2H-aluminum nitride, missing N atom (v_N), charge -2, spin 1/2, about Cs symmetry, nucleus: Al with 3 N at 1.95 to 1.96 Å, 2.69 Å from the atom with the most spin, mean of 2 alike by r²SCAN on HSE06 geometries (remark: the isotropic part lacks core polarization) => a_iso(²⁷Al) 278 MHz, axial part b of the aluminum-27 hyperfine interaction (A∥ = A_iso + 2b) 21.6 MHz
corundum (aluminum oxide), substitutional Fe impurity at the Al site (Fe_Al), charge -2, spin 3/2, about C3 symmetry, nucleus: Al with 6 O at 1.89 to 1.93 Å, 2.77 Å from the atom with the most spin by DD-PBE0 on HSE06 geometries (remark: the isotropic part lacks core polarization) => a_iso(²⁷Al) -0.85 MHz, axial part b of the aluminum-27 hyperfine interaction (A∥ = A_iso + 2b) 0.91 MHz